Simulation summary

formula & space group & case & method & remark & result & experiment \\
\hline
ordered Si$_{0.5}$Ge$_{0.25}$Sn$_{0.25}$ & R3m & Bi replacing Sn (site 1 of 2), 1 in 8 & r2SCAN & - & calculated gap between filled and empty levels 0.000 eV & - \\
Rb$_{12}$Zn$_6$PTe$_{11}$ & P1 & - & r2SCAN+D3(BJ) & - & largest spin moment on one atom 0.461 μB & - \\
C15b MgPrNi$_4$ & - & neutral Mg vacancy, 24-atom cell & PBEsol & - & mean outward shift of the defect site's first shell of neighbours -0.024 Å; largest shift of a host atom 0.330 Å & - \\
BaCaCoN$_2$ & C2/m & S replacing N (5-fold site), 12.5% S & r2SCAN & - & density of states within about 0.4 eV of the Fermi level 0.391 states/eV per atom; spin polarisation near the Fermi level -31.09 %; net spin moment of the cell 6.707 μB; largest spin moment on one atom 1.446 μB & - \\
V$_8$Co & I4/mmm & - & HSE06 & - & calculated band gap 0.00 eV & - \\
Rb2CaZn2Se3S & Cm & - & SevenNet-0 (machine-learned potential) & - & shear modulus (Hill average) 11.33 GPa; Young's modulus (Hill average) 29.22 GPa; highest zone-centre vibration of the computed cell 213.6 cm⁻¹; energy of mixing from Rb2CaZn2Se4 and Rb2CaZn2S4 in the C2/m structure 6.847 meV/atom; Poisson's ratio (Hill average) 0.290; longitudinal speed of sound in a polycrystal 3.101 km/s & - \\
Ba2ZnHg3Al2Ge2 & C2 & - & BLYP & doubtful: it includes the strain energy of another functional's geometry & energy of mixing from BaZn2AlGe and BaHg2AlGe in the Imm2 structure -17.17 meV/atom & - \\
AlB2-type NbB2 & P6/mmm & - & r2SCAN & - & lattice constant a 3.101 Å; lattice constant c 3.324 Å & a = 3.09, c = 3.3 Å (hexagonal) \\
Sc$_2$Zr$_2$O$_7$ (0 1 0) surface & C2/m & 4.4 Å film & PBEsol & - & ionization energy 6.05 eV & - \\
ScBN$_2$ (11$\bar{2}$0) surface & P3m1 & 4.6 Å film & LDA & - & electron affinity 2.30 eV & - \\
Ir$_5$RhAl$_6$ & Cmmm & - & r2SCAN+SOC & - & formation energy -1.04 eV/atom & - \\
TiVMn$_2$S$_8$ & P$\bar{1}$ & - & rVV10 & doubtful & net magnetic moment 0.41 μB/atom & - \\
Co$_3$Ni$_3$Cu$_4$ & P3m1 & Ir replacing Co (next to 9 Co and 3 Cu), 16.7% Ir & r2SCAN & - & lattice constant a 2.518 Å; lattice constant c 20.45 Å; mean distance from the doped site to its 12 nearest neighbours 2.578 Å; change in volume per atom 2.903 % & - \\
YHfB$_4$ & P$\bar{3}$m1 & Zr replacing Hf, 1 in 9 & HSE06 & - & density of states within about 0.4 eV of the Fermi level 0.190 states/eV per atom & - \\
LiSc$_2$RuO$_6$ & P2$_1$/c & Zr replacing Sc, 1 in 8 & HSE06 & not the ground state; doubtful & calculated widest gap near the Fermi level 1.226 eV & - \\
Zr$_3$Fe & P4/mmm & - & LDA & - & density of states within about 0.2 eV of the Fermi level 1.113 states/eV per atom; mean Fermi velocity 3.197 10⁵ m/s; spin polarisation near the Fermi level -0.53 %; largest spin moment on one atom 0.872 μB & - \\
Y$_4$AuAsSe$_2$ & P2/m & neutral As-on-Se antisite defect (site 1 of 2), 32-atom cell & PBEsol & - & density of states within about 0.4 eV of the Fermi level 0.516 states/eV per atom & - \\
MgMnSi & P4/nmm & (100) surface, 3.8 Å film & HSEsol & doubtful: it includes the strain energy of another functional's geometry & surface energy 1.30 J/m2 & - \\
Zn$_2$Ga & I4/mmm & Cd replacing Ga, 1 in 9 & PBEsol & - & density of states within about 0.4 eV of the Fermi level 0.256 states/eV per atom & - \\
Ra2ScPtO6 & Fm-3m & Ni substituting for Pt, 1 in 4 & LDA & - & density of states within about 0.4 eV of the Fermi level 0.621 states/eV per atom; net spin moment of the cell 0.005 μB; largest spin moment on one atom 0.001 μB & - \\
Sn2Ge3Si3 & Amm2 & Al substituting for Sn, 1 in 8 & HSE06 & doubtful: it includes the strain energy of another functional's geometry & substitution energy 0.31 eV & - \\
ordered Ga$_{0.875}$Al$_{0.125}$As & Cm & neutral As-on-Ga antisite defect (site 3 of 7), 48-atom cell & PBEsol & - & net spin moment of the cell 0.097 μB; largest spin moment on one atom 0.011 μB & - \\
YGaAl$_2$ & P4/mmm & Si replacing Al, 1 in 16 & r2SCAN+SOC & - & density of states within about 0.4 eV of the Fermi level 0.327 states/eV per atom & - \\
Cd2ZnHg3S5Te & P1 & - & PET-OMat-S (machine-learned potential) & - & shear modulus (Hill average) 17.33 GPa; Young's modulus (Hill average) 46.57 GPa; highest zone-centre vibration of the computed cell 282.4 cm⁻¹; energy of mixing from Cd2Zn4S5Te and Cd2Hg4S5Te in the P3 structure -0.143 meV/atom; Poisson's ratio (Hill average) 0.344; longitudinal speed of sound in a polycrystal 3.463 km/s & - \\